Computed values

When a neutral vacant scandium site (site 1 of 2) in Sc₄InN₅ [C2/m] (supercell of 30 atoms) is calculated with GGA-PBE (remark: doubtful), the net spin moment of the cell is 0.164 μB and the largest spin moment on one atom is 0.021 μB.
When NbSnS₃Se [Cm] is calculated with rVV10, the volume is 23.9 Å³ per atom.
We ran DFT-LDA on cadmium incorporated on the gallium sublattice in InGaSe₂ [P3̄m1] (-1.2% biaxial strain in the (0001) plane, 1/8 doping) (remark: doubtful: it includes the strain energy of another functional's geometry) and found that its substitution energy is 0.75 eV.
We ran GGA-PBEsol on WTaSeTe₃ [Pm] and found that its density of states within about 0.4 eV of the Fermi level is 0.418 states/eV per atom.
When a sheet of Hf₂ZrSe₃Te₃ [Cm] (1 layer thick) is calculated with PBE+D3(BJ), the work function is 4.87 eV.
We ran GGA-PBE on PtNiGe₂(010) [Pmc2₁] (slab thickness = 18.2 Å) and found that its work function is 4.71 eV.
We ran GGA-PBE on neutral antisite aluminum on the phosphorus sublattice in zincblende AlP (supercell of 32 atoms) and found that its mean outward shift of the defect site's first shell of neighbours is 0.168 Å and its largest shift of a host atom is 0.168 Å.
When NbVO₅(010) [Cm] (slab thickness = 3.7 Å) is calculated with GGA-PBE, the electron affinity is 4.61 eV.
When a sheet of W₂S₃Se [C2/m] (2-layer-thick film) is calculated with r²SCAN+D3(BJ)-ATM, the ionization energy is 5.69 eV.
We ran GGA-PBE on Fe₂Ni₃ [R3̄m] and found that its formation energy is 0.02 eV per atom.
We ran PET-OMat-S (machine-learned potential) on Ta3NbV2N6 [P-6] and found that its formation energy is -1.05 eV per atom.
We ran PW91 on Sn₅Si₃ [P4̄3m] and found that its volume is 29.9 Å³ per atom.